According to HSE06 on r2SCAN geometries, an O atom (bonded to 4 In; 3.21 Å from the defect) at an O vacancy holding one H (charge +1; as H on metal; the missing O was bonded to 1 In and 2 Zn; nearest metals Zn at 2.0 Å, In at 2.1 Å, Zn at 2.3 Å, Ga at 2.8 Å and Ga at 3.0 Å) in amorphous form of InGaZnO4 (remark: such values missed their lab check; a learned potential made the glass) has a quadrupole coupling C_Q of ¹⁷O of 4.06 MHz.
According to HSE06 on r2SCAN geometries, an O atom (bonded to 1 In, 1 Ga and 2 Zn; 2.96 Å from the defect) at an O vacancy holding one H (charge +1; as H on metal; the missing O was bonded to 3 In; nearest metals In at 2.1 Å, In at 2.2 Å, In at 2.4 Å, In at 3.1 Å and In at 3.2 Å) in amorphous In-Ga-Zn oxide (In:Ga:Zn = 4:2:3) (remark: such values missed their lab check; a learned potential made the glass) has a quadrupole coupling C_Q of ¹⁷O of -2.62 MHz.
At the DFT (r2SCAN) level, an O atom (neighbours Ga at 1.87 Å (which has 4 O), Zn at 1.96 Å (4 O), Zn at 1.99 Å (4 O), Zn at 2.12 Å (4 O); 3.94 Å from the defect) at an O vacancy (charge +2; the missing O was bonded to 2 In and 2 Zn; nearest metals In at 2.0 Å, Zn at 2.4 Å, In at 2.5 Å, Zn at 3.2 Å and Zn at 3.3 Å) in amorphous In-Ga-Zn-O (In:Ga:Zn = 1:1:2) (remark: such values missed their lab check; a learned potential made the glass; includes a lasting rearrangement of the glass) shows a quadrupole coupling C_Q of ¹⁷O of -2.83 MHz and a field-gradient asymmetry η of 0.61.
According to HSE06 on r2SCAN geometries, an O atom (bonded to 2 In, 1 Ga and 1 Zn; 3.58 Å from the defect) at interstitial H (charge -1; as H on metal; nearest metals Ga at 1.7 Å, In at 1.9 Å, In at 3.0 Å, Ga at 3.0 Å and In at 3.2 Å) in amorphous In-Ga-Zn-O (In:Ga:Zn = 2:1:2) (remark: such values missed their lab check; a learned potential made the glass; usually not the lowest form at this charge) has a quadrupole coupling C_Q of ¹⁷O of -2.10 MHz.
According to HSE06 on r2SCAN geometries, an O atom (bonded to 2 Ga and 2 Zn; 2.64 Å from the defect) at an O vacancy holding one H (charge -1; as H on metal; the missing O was bonded to 1 In and 2 Ga; nearest metals Ga at 2.0 Å, In at 2.1 Å, Ga at 2.2 Å, Ga at 2.6 Å and Ga at 3.4 Å) in amorphous In-Ga-Zn-O (In:Ga:Zn = 2:3:1) (remark: such values missed their lab check; a learned potential made the glass; it may ionize in a larger cell; metals trap two of the electrons, and in HSE06 such forms are almost never as stable as charge +1) has a quadrupole coupling C_Q of ¹⁷O of -2.03 MHz.
At the HSE06 on r2SCAN geometries level, an O atom (bonded to 1 Ga and 3 Zn; 2.47 Å from the defect) at interstitial H (charge -1; as a hydroxyl; nearest metals Zn at 2.3 Å, Zn at 2.4 Å, Ga at 2.4 Å, Zn at 2.7 Å and Zn at 2.9 Å) in amorphous In-Ga-Zn-O (In:Ga:Zn = 1:3:6) (remark: such values missed their lab check; a learned potential made the glass; metals trap two of the electrons, and in HSE06 such forms are almost never as stable as charge +1) shows a quadrupole coupling C_Q of ¹⁷O of -1.81 MHz.
According to r2SCAN with semicore states, an O atom (bonded to 2 In and 1 Ga at 1.94 to 2.19 Å) in amorphous In-Ga oxide (In:Ga = 1:1) (defect-free, quenched sample 1) (remark: such values missed their lab check; a learned potential made the glass) has a quadrupole coupling C_Q of ¹⁷O of -4.15 MHz.
At the LAK on r2SCAN geometries level, an O atom (bonded to 2 In and 1 Ga; 3.45 Å from the defect) at interstitial H (charge +1; as a hydroxyl; nearest metals Ga at 2.5 Å, In at 2.7 Å, Ga at 2.9 Å, Ga at 3.2 Å and In at 3.2 Å) in indium gallium oxide (amorphous, 3 In per 1 Ga) (remark: such values missed their lab check; a learned potential made the glass) shows a quadrupole coupling C_Q of ¹⁷O of 5.56 MHz.
At the HSE06 on r2SCAN geometries level, an O atom (bonded to 3 Ga; 2.27 Å from the defect) at interstitial H (charge -1; as H on metal; nearest metals Ga at 1.6 Å, Ga at 2.3 Å, Ga at 2.6 Å, Ga at 2.7 Å and Ga at 3.1 Å) in amorphous form of Ga2O3 (remark: such values missed their lab check; a learned potential made the glass; usually not the lowest form at this charge; includes a lasting rearrangement of the glass) shows a quadrupole coupling C_Q of ¹⁷O of 6.03 MHz.
At the DFT (r2SCAN) level, an O atom (bonded to 2 In and 1 Ga; to 2 In and 2 Ga without the defect; 2.93 Å from the defect) at an O vacancy (charge 0; the missing O was bonded to 4 Ga; nearest metals Ga at 1.3 Å, Ga at 1.6 Å, Ga at 2.3 Å, Ga at 2.3 Å and Ga at 3.4 Å) in indium gallium oxide (amorphous, 1 In per 5 Ga) (remark: such values missed their lab check; a learned potential made the glass) shows a quadrupole coupling C_Q of ¹⁷O of 3.18 MHz and a field-gradient asymmetry η of 0.64.
At the LAK on r2SCAN geometries level, an O atom (bonded to 2 In and 2 Zn; 2.48 Å from the defect) at an O vacancy holding two H (charge 0; as two H on metals; the missing O was bonded to 4 In; nearest metals In at 2.1 Å, In at 2.2 Å, In at 2.7 Å, In at 3.0 Å and In at 3.5 Å) in indium zinc oxide (amorphous, 2 In per 1 Zn) (remark: such values missed their lab check; a learned potential made the glass; the structure isn't a minimum in HSE06) shows a quadrupole coupling C_Q of ¹⁷O of -2.66 MHz.
At the LAK on r2SCAN geometries level, an O atom (bonded to 4 Zn; 2.60 Å from the defect) at interstitial H (charge -1; as a hydroxyl; nearest metals Ga at 2.3 Å, Zn at 2.4 Å, Ga at 2.7 Å, Ga at 2.8 Å and Zn at 2.9 Å) in gallium zinc oxide (amorphous, 1 Ga per 2 Zn) (remark: such values missed their lab check; a learned potential made the glass; metals trap two of the electrons, and in HSE06 such forms are almost never as stable as charge +1) shows a quadrupole coupling C_Q of ¹⁷O of 4.90 MHz.
At the LAK on r2SCAN geometries level, an O atom (bonded to 2 Ga and 1 Zn; 3.29 Å from the defect) at interstitial H (charge +1; as a hydroxyl; nearest metals Zn at 2.4 Å, Zn at 2.5 Å, Ga at 2.6 Å, Zn at 2.7 Å and In at 2.7 Å) in amorphous In-Ga-Zn oxide (In:Ga:Zn = 1:3:2) (remark: such values missed their lab check; a learned potential made the glass; the sign means little, as η is near 1) shows a quadrupole coupling C_Q of ¹⁷O of -4.80 MHz.
According to r2SCAN with semicore states, an O atom (bonded to 2 In and 1 Ga at 1.80 to 2.15 Å) (the lower in coupling of 2 such) in amorphous In-Ga-Zn-O (In:Ga:Zn = 2:1:1) (melt-quench model no. 3, without defects) (remark: such values missed their lab check; a learned potential made the glass) has a quadrupole coupling C_Q of ¹⁷O of 5.26 MHz.
At the r2SCAN with semicore states level, an O atom (bonded to 3 Ga at 1.87 to 1.90 Å) in amorphous In-Ga-Zn oxide (In:Ga:Zn = 2:2:1) (defect-free, quenched sample 2) (remark: such values missed their lab check; a learned potential made the glass) shows a quadrupole coupling C_Q of ¹⁷O of 5.80 MHz.
According to HSE06 on r2SCAN geometries, an O atom (bonded to 4 Zn; 3.96 Å from the defect) at an O vacancy holding one H (charge -1; as H on metal; the missing O was bonded to 4 Zn; nearest metals Zn at 1.8 Å, Zn at 1.9 Å, Zn at 2.2 Å, Zn at 2.8 Å and Zn at 3.4 Å) in indium zinc oxide (amorphous, 1 In per 5 Zn) (remark: such values missed their lab check; a learned potential made the glass; it may ionize in a larger cell; metals trap two of the electrons, and in HSE06 such forms are almost never as stable as charge +1) has a quadrupole coupling C_Q of ¹⁷O of -2.14 MHz.
At the HSE06 on r2SCAN geometries level, an O atom (bonded to 1 In and 2 Zn; 3.91 Å from the defect) at interstitial H (charge -1; as a hydroxyl; nearest metals Zn at 2.3 Å, In at 2.6 Å, Ga at 2.7 Å, In at 2.8 Å and Ga at 2.8 Å) in amorphous In-Ga-Zn-O (In:Ga:Zn = 1:1:4) (remark: such values missed their lab check; a learned potential made the glass; it may ionize in a larger cell; metals trap two of the electrons, and in HSE06 such forms are almost never as stable as charge +1) shows a quadrupole coupling C_Q of ¹⁷O of 5.13 MHz.
According to LAK on r2SCAN geometries, an O atom (bonded to 2 Ga and 1 Zn; to 3 Ga and 1 Zn without the defect; 1.41 Å from the defect) at interstitial H (charge +1; as a hydroxyl; nearest metals Ga at 2.3 Å, Ga at 2.4 Å, Zn at 2.4 Å, Ga at 2.7 Å and Ga at 2.8 Å) in gallium zinc oxide (amorphous, 5 Ga per 1 Zn) (remark: such values missed their lab check; a learned potential made the glass) has a quadrupole coupling C_Q of ¹⁷O of 2.23 MHz.
At the HSE06 on r2SCAN geometries level, an O atom (bonded to 3 In and 1 Zn; 2.86 Å from the defect) at an O vacancy (charge +2; the missing O was bonded to 3 In and 1 Zn; nearest metals Zn at 2.1 Å, In at 2.5 Å, In at 2.8 Å, In at 2.9 Å and Zn at 3.2 Å) in amorphous In-Ga-Zn oxide (In:Ga:Zn = 5:1:3) (remark: such values missed their lab check; a learned potential made the glass; includes a lasting rearrangement of the glass) shows a quadrupole coupling C_Q of ¹⁷O of 1.25 MHz.